First-principles data

According to HSE, the (100) face of MgCe$_2$Cu$_2$ (space group P4/mbm) (3.9 Å film) has a magnetization M of 0.4 μ_B/atom.
According to HSE, the (10-10) surface of Pb3Sn3S2Se4 (space group P-3m1) (3.6 Å film) has a calculated E$_g$ of 1.3 eV.